Simulation summary

- Sr2SnS3 [C2/c]: HSE06 (remark: doubtful) harmonic mean of the directional hole effective masses 0.524 m_e
- monoclinic LaYTl2Te4 [P2/m]: vdW-DF-cx harmonic mean of the directional hole effective masses 0.250 m_e
- CsBe4P3 [P4/mmm]: AK13 harmonic mean of the directional hole effective masses 0.439 m_e
- tetragonal HfThBr8 [I-4m2]: r2SCAN harmonic mean of the directional hole effective masses 0.828 m_e